Calculated properties

At the r2SCAN+rVV10 level, LaAgZnAs<sub>2</sub> (space group P3m1) shows an average volume per atom of 22 Å^3/atom.